At the r²SCAN+U level, infinite-layer NdNiO₂ shows an elastic constant (C11) of 347 GPa, an elastic constant (C12) of 145 GPa, an elastic constant (C13) of 65.7 GPa, an elastic constant (C33) of 269 GPa, an elastic constant (C44) of 54.9 GPa and an elastic constant (C66) of 102 GPa.
At the r2SCAN meta-GGA level, HfNi₉Sn₂ (P4/mmm) shows an elastic constant (C11) of 275 GPa, an elastic constant (C12) of 148 GPa, an elastic constant (C13) of 149 GPa, an elastic constant (C33) of 271 GPa, an elastic constant (C44) of 116 GPa and an elastic constant (C66) of 112 GPa.
According to r2SCAN meta-GGA, Cs₄IrO₄ (C2/m) has an elastic constant (C44) of 10.9 GPa, an elastic constant (C55) of 11.1 GPa, an elastic constant (C66) of 9.7 GPa, an elastic constant (C15) of 6.0 GPa, an elastic constant (C25) of 2.2 GPa and an elastic constant (C35) of 9.8 GPa.
At the r²SCAN+rVV10 level, NiCoP₂S₆ (C2) shows an elastic constant (C44) of 8.4 GPa, an elastic constant (C55) of 9.1 GPa, an elastic constant (C66) of 51.5 GPa, an elastic constant (C15) of 1.7 GPa, an elastic constant (C25) of -1.6 GPa and an elastic constant (C35) of 0.2 GPa.